Calculated properties

Ni2RhSb [P4/mmm] by r²SCAN => main component V_zz of the EFG tensor at Sb 3.99 ×10²¹ V/m², asymmetry parameter of the electric field gradient at Sb 0.00, Sb quadrupolar coupling constant C_Q (absolute value) 52.4 MHz, highest pure quadrupole resonance frequency of antimony 15.7 MHz
NiSbTe [P21/c] by r²SCAN => main component V_zz of the EFG tensor at Ni 1.93 ×10²¹ V/m², asymmetry parameter of the electric field gradient at Ni 0.09, Ni quadrupolar coupling constant C_Q (absolute value) 7.55 MHz, highest pure quadrupole resonance frequency of nickel 3.78 MHz, main component V_zz of the EFG tensor at Sb 25.0 ×10²¹ V/m², asymmetry parameter of the electric field gradient at Sb 0.21